Computed values

| Crystal | Space group | System | Functional | Remark | Result |
|---|---|---|---|---|---|
| anatase titanium dioxide | - | +1.5% uniaxial deformation along [100] | PET-MAD-S 1.6+D3(BJ) (machine-learned potential) | - | strain energy 1.754 meV atom⁻¹; uniaxial stress (+ tensile, − compressive) 3.417 GPa |
| Bi2O4Sr | C2/m | biaxial ε_∥ = +0.75%, (100) plane | rVV10 | - | strain energy 0.517 meV atom⁻¹; ⟨σ_∥⟩ (tension positive) 0.596 GPa |
| zirconium germanate | I4_1/amd | +1% biaxial strain parallel to (001), zero out-of-plane strain | optB88-vdW | - | strain energy 2.991 meV atom⁻¹; ⟨σ_∥⟩ (tension positive) 3.809 GPa |
| La3S3Se2TeTl3 | Cm | +3.6% shear deformation between [100] and [010] | DFT (PBEsol) | - | strain energy 2.822 meV atom⁻¹; τ_shear 0.828 GPa |
| AlAs2B | P-4m2 | +1.5% biaxial strain parallel to (001), zero out-of-plane strain | r2SCAN meta-GGA | - | strain energy 5.503 meV atom⁻¹; ⟨σ_∥⟩ (tension positive) 3.150 GPa |
| Ba2ZrPbO6 | Fm-3m | +0.5% uniaxial strain along [111] | DFT (PBEsol) | - | strain energy 0.213 meV atom⁻¹; uniaxial stress (+ tensile, − compressive) 0.905 GPa |
| TiTeSe2S2 | P-1 | +2.4% biaxial strain in the (100) plane | optPBE-vdW | - | strain energy 5.333 meV atom⁻¹; ⟨σ_∥⟩ (tension positive) 1.463 GPa |
| Cd3Mg2Te5 | I-4m2 | +2.4% uniaxial deformation along [100] | WC | - | strain energy 2.062 meV atom⁻¹; uniaxial stress (+ tensile, − compressive) 0.811 GPa |
| Ag2Br6PbSn | Cm | biaxial ε_∥ = +1%, (001) plane | DFT (PBEsol) | - | strain energy 0.561 meV atom⁻¹; ⟨σ_∥⟩ (tension positive) 0.255 GPa |
| zinc-blende CdS | F-43m | +1% uniaxial strain along [001] | vdW-DF-cx | - | strain energy 0.171 meV atom⁻¹; uniaxial stress (+ tensile, − compressive) 0.217 GPa |
| Na2NbO4Tl | I-42m | biaxial ε_∥ = -1%, (001) plane | DFT-LDA | - | strain energy 0.859 meV atom⁻¹; ⟨σ_∥⟩ (tension positive) -0.892 GPa |
| La3YS6 | P3m1 | -1.5% biaxial strain in the (11-20) plane | r2SCAN meta-GGA | - | strain energy 2.382 meV atom⁻¹; ⟨σ_∥⟩ (tension positive) -1.000 GPa |
| AlCoNbNi | F-43m | +2% uniaxial deformation along [111] | SevenNet-l3i5 (machine-learned potential) | - | strain energy -0.711 meV atom⁻¹; uniaxial stress (+ tensile, − compressive) 0.811 GPa |
| Ag3Hf2TiZr6 | Cmmm | biaxial ε_∥ = -1.5%, (001) plane | SevenNet-l3i5 (machine-learned potential) | - | strain energy 1.275 meV atom⁻¹; ⟨σ_∥⟩ (tension positive) -0.665 GPa |
| magnesium telluride | R3m | biaxial ε_∥ = -0.5%, (0001) plane | DFT (PBEsol) | - | strain energy 0.313 meV atom⁻¹; ⟨σ_∥⟩ (tension positive) -0.301 GPa |
| Se3SiTl2 | P-1 | -2.4% biaxial strain parallel to (001), zero out-of-plane strain | r2SCAN meta-GGA | - | strain energy 4.624 meV atom⁻¹; ⟨σ_∥⟩ (tension positive) -1.130 GPa |
| Hf2SSe5Zr | P3m1 | -0.5% uniaxial deformation along [11-20] | r2SCAN+rVV10 | - | strain energy 0.236 meV atom⁻¹; uniaxial stress (+ tensile, − compressive) -0.609 GPa |
| Br2ClI3Rb2Zr | Cm | +3% uniaxial deformation along [001] | vdW-DF3-opt2 | - | strain energy 1.920 meV atom⁻¹; uniaxial stress (+ tensile, − compressive) 0.531 GPa |
| B2 AlPd | Pm-3m | biaxial ε_∥ = +1.2%, (001) plane | SG4 | doubtful: the k-mesh, or the interpolation on it, may be too coarse | strain energy 0.804 meV atom⁻¹; ⟨σ_∥⟩ (tension positive) 1.153 GPa |
| Ni7Al | I4/mmm | +1.5% biaxial strain in the (100) plane | HSE06 hybrid DFT | doubtful | strain energy 1.191 meV atom⁻¹; ⟨σ_∥⟩ (tension positive) 3.127 GPa |
| AsBSi2 | I-42d | +1% biaxial strain parallel to (100), zero out-of-plane strain | SOGGA | - | strain energy 2.606 meV atom⁻¹; ⟨σ_∥⟩ (tension positive) 2.591 GPa |
| PbSSeSn | R-3m | -3% biaxial strain parallel to (0001), zero out-of-plane strain | HSE06 hybrid DFT | - | strain energy 20.14 meV atom⁻¹; ⟨σ_∥⟩ (tension positive) -3.978 GPa |
| cesium peroxide | Cmce | +1.5% uniaxial deformation along [010] | DFT (PBEsol) | - | strain energy 0.539 meV atom⁻¹; uniaxial stress (+ tensile, − compressive) 0.455 GPa |
| rhombohedral aluminum carbide | - | biaxial ε_∥ = -1.5%, (11-20) plane | DFT (PBEsol) | - | strain energy 6.095 meV atom⁻¹; ⟨σ_∥⟩ (tension positive) -5.589 GPa |